DFT results

LiSr3CeMgCd4As7 in R3m / r2SCAN / formation energy per atom -0.97 eV/atom
Na3Zr4Se7 in C2/m, (10-2) surface / r2SCAN / surface energy per unit area 0.45 J/m²
CaTiCl6 in R-3, temperature: 300, grain: 20 / Boltzmann equation in r2SCAN+U+rVV10 / Tr(κph)/3 at 300 K from the phonon Boltzmann equation at the r2SCAN+U level 1.72 W m-1 K-1 / lattice thermal conductivity along the least conductive direction at 300 K (BTE, r2SCAN+U) 1.67 W m-1 K-1 / ratio of maximum to minimum directional lattice thermal conductivity at 300 K from the Boltzmann transport equation with r2SCAN+U 1.08 / mean relative phonon linewidth at 300 K (BTE, r2SCAN+U) 4.33 % / relative contribution of phonon coherences to the lattice thermal conductivity at 300 K (BTE, r2SCAN+U) 17.55 % / average κ_lat (r2SCAN+U+vdW, 300 K, grain size 20 nm) 1.1 W m-1 K-1
(2 0 -1) Co3Ni2Pt3Cu surface in C2 / r2SCAN / surface energy per unit area 1.81 J/m²
thiospinel MnSc2S4 / r2SCAN / compression modulus 76 GPa
CsAu in P63/mmc / r2SCAN+rVV10 / magnetic moment per atom 0.00 μB/atom
monoclinic GaAlO3 / DD-RSH-CAM with spin-orbit coupling / theoretical bandgap difference (lowest direct − fundamental, DD-RSH-CAM) 0.06 eV
(0 0 1) Cs2Li2SnO4 surface in P-1 / r2SCAN / surface energy per unit area 0.37 J/m²
BeSiP2 in Pna21, (100) surface / r2SCAN / surface energy per unit area 1.08 J/m²
HgCdSbP3 in P41 / r2SCAN / magnetic moment per atom 0.00 μB/atom
ScCuAl4 in I4/mmm / phonons alone in r2SCAN, at 300 K / electron mean free path λ at 300 K (r2SCAN) 14.0 nm
ScSi in I41/amd, spin-orbit: if heavy / r2SCAN / r2SCAN square-wire resistivity ρ (w = 8 nm, T = 300 K, any SOC correction included) 50.1 μΩ·cm
La3Bi2Te in Immm, spin-orbit: if heavy / Ziman's formula (on r2SCAN's electron-phonon coupling, with PBEsol's spin-orbit correction) / phonon-limited TCR at 300 K (r2SCAN, including any SOC correction) 0.345 % per K
Ni4MnO5 in R-3m / r2SCAN+U / shear elastic modulus 98 GPa / elastic modulus 254 GPa
(10-13) Mn3Pt surface in P63/mmc / r2SCAN / work function 4.10 eV
Cu4AgCd2 in R-3 / a learned potential, Reuss's bound at 300 K, on a structure that the potential relaxed and DFT didn't / MLIP-predicted bulk modulus (Reuss average) at 300 K 97.3 GPa